Computed values

With r2SCAN+rVV10 with HSE06 band edges, we obtain for MoSi2N4 monolayer/Ag(110) (remark: this method failed a lab check: a barrier's change between two contacts, against spectra) an electron barrier height of 0.0723 eV and a hole barrier height of 2.30 eV.